DFT results

- (101) surface of α-cristobalite SiO2 with 4.9 Q³ silanols per nm², reaction O-AlBr2* + H → O-AlBr* + HBr (ligand's removal by a hydrogen atom; following O-H* + AlBr3 → O-AlBr2* + HBr; the grafted Al is bonded to one O and one OH of the surface), 1.63 nm² cell: HSE06-D3(BJ)//r2SCAN+rVV10 theoretical thin-slab band gap including surface states before the reaction 6.64 eV, vacuum-referenced highest occupied level of the unreacted slab -8.39 eV, lowest unoccupied orbital energy of the unreacted slab on the vacuum scale -1.75 eV, theoretical thin-slab band gap including surface states at the transition state 2.25 eV, theoretical final-state band gap Eg of the thin slab (with surface states, without any gas-phase product) 2.63 eV, E_HOMO (slab, vs. vacuum, after reaction, any gas product removed) -5.43 eV
- Si(111), with one H on each top Si atom, etch step (*Si)GeHCl2 + HCl(g) → *SiH + GeHCl3(g) (HCl breaking the last Ge-Si back bond), 1.15 nm² cell: HSE06-D3(BJ)//r2SCAN+rVV10 (remark: its k-points omit Γ, so the gap may be too wide) theoretical band gap of the thin slab before the reaction step, including surface states 1.85 eV, vacuum-aligned HOMO level of the starting slab -5.78 eV, slab conduction band minimum (CBM) including surface states, relative to vacuum, before reaction -3.93 eV, theoretical band gap of the thin slab at the transition state, including surface states 1.83 eV, theoretical electronic gap of the thin product slab (surface states included, no gas-phase products present) 1.85 eV, highest occupied eigenvalue of the reacted slab, referenced to the vacuum level, with no gas-phase products present -5.27 eV
- Ge(100)-(2×1), with one H on each dimer atom, etch step (*Ge)2(*GeH)GeH + HF(g) → (*Ge)2(*GeH)GeF + H2(g) (HF replacing H), 1.28 nm² cell: HSE06-D3(BJ)//r2SCAN+rVV10 (remark: its k-points omit Γ, so the gap may be too wide) theoretical band gap of the thin slab before the reaction step, including surface states 1.74 eV, vacuum-aligned HOMO level of the starting slab -5.12 eV, slab conduction band minimum (CBM) including surface states, relative to vacuum, before reaction -3.38 eV, theoretical band gap of the thin slab at the transition state, including surface states 1.75 eV, theoretical electronic gap of the thin product slab (surface states included, no gas-phase products present) 1.75 eV, highest occupied eigenvalue of the reacted slab, referenced to the vacuum level, with no gas-phase products present -5.41 eV
- Si0.5Ge0.5(100)-(2×1), with one H on each dimer atom, etch step (*Ge)(*GeH)(*Si)SiH + HF(g) → (*Ge)(*GeH)SiHF + *SiH (HF breaking the Si-Si back bond), at the Si that starts bonded to H at 1.49, Si at 2.36, Ge at 2.40 and Ge at 2.45 Å, whose 2.36 Å bond breaks, 1.22 nm² cell: HSE06-D3(BJ)//r2SCAN+rVV10 (remark: its k-points omit Γ, so the gap may be too wide; one random arrangement of the alloy) theoretical band gap of the thin slab before the reaction step, including surface states 2.07 eV, vacuum-aligned HOMO level of the starting slab -5.27 eV, slab conduction band minimum (CBM) including surface states, relative to vacuum, before reaction -3.20 eV, theoretical band gap of the thin slab at the transition state, including surface states 2.09 eV, theoretical post-reaction thin-slab bandgap (products adsorbed, surface states included) 2.15 eV